Simulation summary

4H-Ag [P63/mmc], (0001) surface, 16.3 Å film
functional: rSCAN
density of states within about 0.2 eV of the Fermi level: 0.276 states/eV per atom

rutile vanadium dioxide [P4₂/mnm, #136], (100) face, d_slab = 6.9 Å
functional: GGA-PBE
density of states within about 0.2 eV of the Fermi level: 0.413 states/eV per atom
spin polarisation near the Fermi level: 95.72 %
largest spin moment on one atom: 1.100 μB

HfMoP [P6̄2m, #189], (101̄0) face, d_slab = 5.9 Å
functional: GGA-PBEsol
remark: doubtful
density of states within about 0.2 eV of the Fermi level: 0.613 states/eV per atom

LiFe₂ZnAs₂ [Pmma, #51], (110) face, d_slab = 3.8 Å
functional: GGA-PBE
remark: doubtful
density of states within about 0.2 eV of the Fermi level: 1.054 states/eV per atom

Ta₂TiC₃ [Immm, #71], (001) face, d_slab = 4.7 Å
functional: GGA-PBE
density of states within about 0.2 eV of the Fermi level: 0.718 states/eV per atom

TaNbC₂ [P6̄m2, #187], (112̄0) face, d_slab = 11.0 Å
functional: DFT-LDA
density of states within about 0.2 eV of the Fermi level: 0.326 states/eV per atom

Ti₃CN₂ [P3̄m1, #164]
functional: DFT-LDA
density of states within about 0.2 eV of the Fermi level: 0.396 states/eV per atom

B19 MgCd, (110) face, d_slab = 5.5 Å
functional: r²SCAN
remark: doubtful
density of states within about 0.2 eV of the Fermi level: 0.391 states/eV per atom

orthorhombic palladium monogermanide
functional: optB88-vdW
density of states within about 0.2 eV of the Fermi level: 0.266 states/eV per atom

RhPt [P4/mmm, #123], (110) face, d_slab = 3.8 Å
functional: GGA-PBEsol
density of states within about 0.2 eV of the Fermi level: 1.800 states/eV per atom

tetragonal WSi2 [I4/mmm], (001) surface, 15.6 Å film
functional: WC
density of states within about 0.2 eV of the Fermi level: 0.393 states/eV per atom

MnFe₃ [Cmmm, #65]
functional: GGA-PBEsol
density of states within about 0.2 eV of the Fermi level: 1.041 states/eV per atom
mean Fermi velocity: 3.049 10⁵ m/s
spin polarisation near the Fermi level: 42.11 %
largest spin moment on one atom: 2.214 μB